## LiRhGa2 (Fm-3m), neutral Li-on-Rh antisite, 64-atom cell
r²SCAN+rVV10+SOC results
density of states within about 0.4 eV of the Fermi level: 0.323 states/eV per atom

## Hf<sub>3</sub>Ge<sub>2</sub> (P4/mbm), Ni replacing Hf (Ni<sub>Hf</sub>) (4-fold site), 1 in 18
HSE06 results
density of states within about 0.4 eV of the Fermi level: 0.456 states/eV per atom

## NiPd<sub>4</sub>Fe<sub>3</sub> (C2/m), Co replacing Fe (Co<sub>Fe</sub>) (next to 4 Fe and 8 Pd), 1 in 12
PBEsol results
density of states within about 0.4 eV of the Fermi level: 0.875 states/eV per atom
spin polarisation near the Fermi level: -58.02 %
net spin moment of the cell: 43.08 μB
largest spin moment on one atom: 3.169 μB

## Pt2AuCu2Pd3 (C2/m)
r2SCAN results
density of states within about 0.4 eV of the Fermi level: 0.844 states/eV per atom

## dihafnium silicide (Hf<sub>2</sub>Si) (I4/mcm)
SG4 results
density of states within about 0.4 eV of the Fermi level: 0.460 states/eV per atom

## Al<sub>6</sub>Pt<sub>4</sub>Ca (P-6m2), Ge replacing Al (Ge<sub>Al</sub>) (5-fold site), 1 in 18
r2SCAN results
density of states within about 0.4 eV of the Fermi level: 0.336 states/eV per atom

## Co<sub>4</sub>FeZr (F-43m)
HISS results
remark: doubtful: the average over energy may be far from the value at the Fermi level itself, and can even change the other way
density of states within about 0.4 eV of the Fermi level: 0.311 states/eV per atom
spin polarisation near the Fermi level: 11.21 %

## Ta3Nb2VN3 (Cm)
PBEsol results
density of states within about 0.4 eV of the Fermi level: 0.452 states/eV per atom
energy of mixing from TaNbN and TaVN in the Cm structure: 9.003 meV/atom

## CrTa<sub>2</sub>C<sub>3</sub> (P-3m1), neutral vacancy on the Cr sublattice (V<sub>Cr</sub>), 48-atom cell
r2SCAN results
density of states within about 0.4 eV of the Fermi level: 0.277 states/eV per atom
spin polarisation near the Fermi level: 17.12 %
net spin moment of the cell: 15.47 μB
largest spin moment on one atom: 2.331 μB

## Ir<sub>3</sub>Ba<sub>2</sub>O<sub>8</sub> (C2/m), F replacing O (F<sub>O</sub>) (site 2 of 3), 1 in 16
r2SCAN results
remark: doubtful: the average over energy may be far from the value at the Fermi level itself, and can even change the other way
density of states within about 0.4 eV of the Fermi level: 0.389 states/eV per atom

## V<sub>11</sub>Ti<sub>2</sub> (R-3m)
HSE06 results
density of states within about 0.4 eV of the Fermi level: 0.842 states/eV per atom

## Al<sub>6</sub>Ni (R-3)
WC results
density of states within about 0.4 eV of the Fermi level: 0.393 states/eV per atom

## Pt<sub>3</sub>YP (Pm), neutral vacancy on the Pt sublattice (V<sub>Pt</sub>) (12-fold site), 30-atom cell
r2SCAN results
density of states within about 0.4 eV of the Fermi level: 0.481 states/eV per atom

## CuCo<sub>3</sub>LaC (P6/mmm)
optB88-vdW results
density of states within about 0.4 eV of the Fermi level: 0.847 states/eV per atom

## OsLiBa<sub>2</sub>O<sub>6</sub> (Fm-3m), neutral vacancy on the Li sublattice (V<sub>Li</sub>), 40-atom cell
PBEsol results
density of states within about 0.4 eV of the Fermi level: 0.457 states/eV per atom

## Al<sub>5</sub>W (P6<sub>3</sub>22), Pb replacing Al (Pb<sub>Al</sub>) (site 1 of 3), 1 in 40
SG4 results
density of states within about 0.4 eV of the Fermi level: 0.205 states/eV per atom